Simulation summary

Rh2Cr3O12 (P2_1/c) was studied in r2SCAN+U with independent particles and r2SCAN+U's gap, where its spread in the absorption edge across light polarizations equals 0.07 eV, its IPA optical dielectric constant equals 9.90, its optical absorption coefficient α at 589 nm equals 39.36 per μm and its maximum theoretical power conversion efficiency (PCE) of a solar absorber layer 30 nm thick equals 17.3 %.

Within HSE06, HfLu4Ge2O12 (C2/m) is found to have a V/N of 12 Å³/atom.

Within r2SCAN+DMFT at 600 K with a fixed double counting, CrTe (R-3m) (double counting: fixed, kelvin: 600) is found to have a relative DMFT spectral weight of the magnetic ions at the poorer gap edge (taken as 0 for no gap or a gap set by a wide band) of 0.00 %.

Within perturbation theory (r2SCAN), ordered SnTe0.5Se0.5 (P2_1/c) (temperature: 600, bands: hse06, carriers: electrons, doping: 19) is found to have an ion-clamped dielectric constant passed to AMSET of 17.9.

Within r2SCAN, with independent particles, Mg2VIr3 (P4/mmm) is found to have an Im(ñ) of the film at 365 nm of 3.16 and a n (film, λ = 365 nm) of 2.64.

Chevrel-phase Mo6ThS8 was studied in r2SCAN, where its theoretical Kane energy EP of the lowest direct interband transition equals 0.35 eV.

Zr2O3S (P4/nmm) was studied in HSE06, where its theoretical Eg equals 2.8 eV.

Within r2SCAN, BiAgBa2 (Fm-3m) is found to have a theoretical density of 6.58 g cm⁻³, an energy above the convex hull of competing phases of 52 meV per atom and an atomization energy per atom of 3.10 eV/atom.

Within r2SCANh, InMnRb6O6 (P2_1) is found to have a theoretical minimum direct band gap of 2.21 eV, a theoretical E_gap with SO coupling of 2.20 eV, a theoretical density of 4.36 g cm⁻³ and an energy above the convex hull of competing phases of 16 meV per atom.

CaNaKSiS4 (P2_1) was studied in Slack's formula on r2SCAN's elastic constants, where its lattice thermal conductivity at 300 K from the Slack model equals 0.8 W/m-K.

NbCo3La5O13 (P2_1) was studied in r2SCAN+U, where its theoretical density equals 6.64 g cm⁻³ and its energy above the convex hull of competing phases equals 10 meV per atom.

Within phonons at Γ and the response to a field (r2SCAN+rVV10), Te5S (C2) (temperature: 900, bands: hse06, carriers: electrons, doping: 19) is found to have a static dielectric constant used in AMSET of 30.1 and an effective PO phonon energy ħω_PO of 14 meV.

Within r2SCAN, Hf4AgLaBa2O12 (Pm) is found to have an elastic shear modulus of 85 GPa and a modulus of elasticity of 218 GPa.

Measurements on WSi2 (C11 tetragonal, I4/mmm) find a formation enthalpy of -22 kcal/mol. WSi2 (C222) was studied in PBEsol, where its heat of formation equals -0.4 eV/atom.

BiAsO3 (Pnn2) was studied in a fit to the RPA's screening (on r2SCAN's bands), where its range-separation parameter of the model dielectric function equals 1.31 Å⁻¹.

Within r2SCAN, CdHgRbF6 (F-43m) is found to have a heat of formation of -2.0 eV/atom.

Within r2SCAN, VSi2O2N3 (Cmcm) is found to have a theoretical density of 4.07 g cm⁻³ and an atomization energy per atom of 5.72 eV/atom.

Within Boltzmann equation in r2SCAN+rVV10, Pd3CuO4 (Pmna) (temperature: 300) is found to have a mean phonon Γ/ω at 300 K (r2SCAN BTE) of 0.42 % and a fraction of the phonon thermal conductivity carried by interband tunneling at 300 K (r2SCAN BTE) of 0.47 %.

Within HSE06, Sc2NaPS2 (P-3m1) is found to have a theoretical Eg of 1.0 eV.

Measurements on Fe2O3 (α, corundum, R-3c) find an ordered moment of 5 μB (for Fe). Measurements on Fe2O3 (γ, cubic spinel structure, Fd-3m) find a saturation magnetisation of 0.503 T (powder). Fe2O3 (Imm2) was studied in r2SCAN+U, where its maximum magnetic moment on an individual atom equals 3.62 Bohr magnetons, its saturation magnetisation μ_0M_s equals 0.00 T and its energy gain of the FM state over the most stable alternative spin configuration equals -349 meV per magnetic atom.

the HfPbO3 (0001) surface (R-3) was studied in r2SCAN, where its E_vac − E_VBM equals 5.0 eV.

Within r2SCAN, Nb2BaO6 (R3m) is found to have a compression modulus of 133 GPa.

Zn4H2SCl4 (Cmc2_1) was studied in HSE06, where its net magnetic moment μ equals 0.0 μ_B/atom.

Within HSE06+TS, Mo2LiNaO2Br2F8 (P-1) (scheme: MBD-FI, parts: layers) (remark: unreliable with an alkali metal) is found to have an interlayer binding energy at the HSE06+TS level of 14.8 meV/Å².

Within r2SCAN+D4, GeNb9O9Cl20F (Cm) is found to have a theoretical Eg of 1.2 eV.

Within harmonic phonons in HSE06 (as a correction to r2SCAN's, with PBEsol+U's Born charges), V2P2O7 (P2_1/c) (element: V) is found to have a 1D u_rms (V, 0 K, HSE06) of 0.041 Å and a 1D u_rms (V, 298 K, HSE06) of 0.07 Å.

Pd6FeGd (Fm-3m) was studied in r2SCAN, where its maximum magnetic moment on an individual atom equals 7.03 Bohr magnetons, its saturation magnetisation μ_0M_s equals 0.26 T, its abs(P(EF)) equals 37 % and its energy gain of the FM state over the most stable alternative spin configuration equals -29 meV per magnetic atom.

MgLi2SiO4 (I-4) (temperature: 300) was studied in r2SCAN, where its r2SCAN Boltzmann-transport lattice thermal conductivity κl along the best-conducting direction at 300 K equals 21.81 W/m-K, its isotropic average of the lattice thermal conductivity tensor at 300 K without isotopic disorder (phonon Boltzmann equation, r2SCAN meta-GGA) equals 17.72 W/m-K, its 4ph scattering rate Γ_4ph normalised by the total rate for heat-carrying modes at 300 K (BTE with r2SCAN force constants) equals 4.7 %, its phonon mean free path at 50% cumulative lattice thermal conductivity at 300 K (BTE, r2SCAN) equals 40.0 nm, its a-axis lattice thermal conductivity at 300 K (r2SCAN, phonon BTE) equals 15.17 W/m-K and its κ_lat,b (300 K, BTE, r2SCAN) equals 15.17 W/m-K.

Within r2SCAN, In2Be2Si2O7 (Pc) is found to have a theoretical density of 3.58 g cm⁻³, an energy above the convex hull of competing phases of 110 meV per atom and an atomization energy per atom of 5.63 eV/atom.

Al2CsI6F (Pa-3) was studied in DD-r2SCANH with spin-orbit coupling, where its theoretical Eg equals 6.2 eV.

Within r2SCAN, In4S3 (Pnnm) is found to have an elastic shear modulus of 18 GPa and a modulus of elasticity of 44 GPa.

Within r2SCAN, the HfScC2 (10-14) surface (R-3m) is found to have a surface energy σ of 1.7 J/m².